ScSbSe3 (P21/m) by rev-vdW-DF2 → theoretical E_g^dir 0.944 eV
Cd2K3Cl7 (I4/mmm) by BLYP (remark: doubtful: it includes the strain energy of another functional's geometry) → heat of formation -1.55 eV/atom